Calculated properties

[DFT-LDA] Sc4InGaN2 in #187, S(N) defect, sublattice concentration 1/8: DOS within ~0.4 eV of EF = 0.513 states/eV per atom
[r²SCAN+rVV10] NiCu2Al in #119: enthalpy of formation = -0.27 eV/atom
[DFT (PBEsol)] ZrTa2Al4 in #139, (101)-oriented surface, 12.6-Å-thick slab: DOS within ~0.2 eV of EF = 0.586 states/eV per atom
[HSE06 hybrid DFT] K2NiPbN6O12 in Fm-3, neutral N vacancy, 44-atom cell, from the pure elements (remark: doubtful: it includes the strain energy of another functional's geometry): E_form = 1.15 eV
[r2SCAN meta-GGA] In3Al2AsSb4 in #5, (100)-oriented surface, 19.8-Å-thick slab: E_surf = 0.74 J m⁻²
[HSE06+D3(BJ)] ZrTiSnS6 in P3m1, Ta substituting for Ti, 1 in 4 (remark: doubtful): calculated largest energy gap near the Fermi level = 0.785 eV, net spin magnetisation per cell = 0.998 μ_B
[DFT-LDA] ScMo2Al4 in #139, (101)-oriented surface, 8.2-Å-thick slab (remark: doubtful: it includes the strain energy of another functional's geometry): E_surf = 2.01 J m⁻²
[HSE06 hybrid DFT] La2LuScO6 in P-6m2: a = 3.781 Å, c-axis lattice parameter = 12.58 Å
[HSE06 hybrid DFT] La4Ir2Rh in #12, (110)-oriented surface, 12.2-Å-thick slab (remark: doubtful: it includes the strain energy of another functional's geometry): E_surf = 0.99 J m⁻²
[r2SCAN meta-GGA] MgBe2Te3 in Cc, (010) surface, 18.9 Å film: calculated smallest valence-to-conduction band gap at the same k-point = 2.601 eV
[r2SCAN meta-GGA] Zr4Ag3 in #139, (100)-oriented surface, 8.4-Å-thick slab: E_surf = 1.77 J m⁻²
[HSE12] InGa2Al2N5 in #107, (110)-oriented surface, 4.3-Å-thick slab: calculated smallest valence-to-conduction band gap at the same k-point = 2.508 eV
[r²SCAN-L] Pt7Cu5 in #99 (remark: doubtful: it includes the strain energy of another functional's geometry): enthalpy of formation = -0.09 eV/atom
[DFT (PBEsol)] trirutile ZnTa2O6: calculated largest energy gap near the Fermi level = 2.804 eV, calculated occupied-unoccupied gap = 2.804 eV; vs observed: ZnTa2O6 (Pbcn): band gap 4.36 eV
[HSE06 hybrid DFT] Ge3SiC4 in #8: calculated smallest valence-to-conduction band gap at the same k-point = 0.462 eV
[HSE06 hybrid DFT] zinc-blende CdTe in F-43m, Gd substituting for Cd, 1 in 16 (remark: doubtful: it includes the strain energy of another functional's geometry): substitutional energy = -0.55 eV